{"formula": "La4TiSn8", "sg": "Pmm2", "xc": "DFT-r2SCAN", "net spin moment [μB per atom]": 0.00}
{"formula": "CeW2Si2C", "sg": "P4/mmm", "xc": "DFT-r2SCAN", "ΔE_f [eV per atom]": -0.45}
{"formula": "KTl3Mn2Cl9", "sg": "P-3m1", "xc": "r2SCAN+U+rVV10", "free-carrier plasma frequency [eV]": 0.85, "√⟨v_F²⟩ [×10⁵ m/s]": 2.35, "λ × ρ_0 [×10⁻¹⁶ Ω m²]": 162, "ħω_p,min [eV]": 0.12, "maximum plasma energy ħω_p [eV]": 1.04, "product of resistivity and electron mean free path along the most favourable axis [×10⁻¹⁶ Ω m²]": 109}
{"formula": "Co4PdS8", "sg": "C2/m", "xc": "DFT-r2SCAN", "minimum cobalt–sulfur bond distance d_min [Å]": 2.18, "minimum palladium–sulfur bond distance d_min [Å]": 2.43}